Ru-Ir-Ag compound Ru2Ir3Ag3 (space group Pmm2)
functional: HSE06 hybrid DFT
density of electronic states g(E) within roughly 0.2 eV on either side of the Fermi level: 0.912 states/eV per atom

TaHfW2 (space group Fm-3m)
functional: SCAN
density of electronic states g(E) within roughly 0.2 eV on either side of the Fermi level: 1.117 states/eV per atom
⟨vF⟩: 5.752 10⁵ m/s

Ba-Sn-Bi compound Ba2SnBi2 (space group Ibam), using the Ba2ZnBi2 cell parameters
functional: DFT (PBEsol)
density of electronic states g(E) within roughly 0.2 eV on either side of the Fermi level: 0.483 states/eV per atom

Sc-Rh-Cu compound Sc4RhCu3 (space group P4/mmm)
functional: DFT (PBEsol)
density of electronic states g(E) within roughly 0.2 eV on either side of the Fermi level: 0.735 states/eV per atom
GH: 40.87 GPa
modulus of elasticity (Hill average): 109.0 GPa
elastic stiffness constant C11: 145.5 GPa
elastic stiffness constant C12: 96.45 GPa
elastic stiffness constant C13: 86.44 GPa